r2SCAN+rVV10 gives the band of the Ge-H stretch of GeH2 bonded to two Si (the higher in wavenumber of 2 such; one mode per cell) at the reacting site before the step Cl* + H* → HCl(g) (with both atoms from the first of two neighbouring top atoms that aren't dimerised (SiH-Cl and GeH-H); each site atom also has an outer H) on otherwise H-covered Si(001)-2×1 (2.4 nm² cell) (remark: not checked against measurements; this method's intensities are noisy on Si and Ge, and weak ones by twofold or more) an infrared intensity per cell for polarization perpendicular to the surface of 5.9 km/mol.
DFT-PBEsol predicts that the band of the Si-O stretch of O bonded to Hf and Si (mixed with the Hf-O stretch of O bonded to Hf and Si; one mode per cell) at the reacting site before the step O-HfCl3* + H2S → O-HfCl2(SH)* + HCl (earlier: HfCl4 binds at O-H and loses Cl as HCl) on alpha-cristobalite SiO2 (101) surface carrying 4.9 × 10¹⁴ single silanols/cm² (supercell cross-section 1.6 nm²) (remark: not checked against measurements) has an infrared intensity per cell for polarization perpendicular to the surface of 330 km/mol.